[r2SCAN+rVV10 with independent particles and HSE06's gap, at long wavelengths] InSbO4 (Cmmm): long-wavelength birefringence in the independent-particle approximation = 0.107, independent-particle refractive index in the long-wavelength limit = 1.95